DFT results

HSE06 hybrid DFT gives interstitial C (C_i) in Zn2SnO4 (P4122, no. 91) a minimum C–O interatomic distance in charge state +4 of 1.28 angstrom, a minimum C–O interatomic distance in charge state +2 of 1.28 angstrom and a minimum C–O interatomic distance in charge state 0 of 1.24 angstrom. HSE06 hybrid DFT predicts that O-site C (C_O) in Aurivillius-phase SrBi2Ta2O9 (Cmc21, no. 36) (site 8b, first coordination shell 1 × Ta, average site–Ta distance 1.89 Å) has a minimum C–O interatomic distance in charge state +6 of 1.27 angstrom, an off-center displacement of C (charge state +6) of 1.28 angstrom, a minimum C–Ta interatomic distance in charge state -2 of 1.95 angstrom and an off-center displacement of C (charge state -2) of 0.22 angstrom.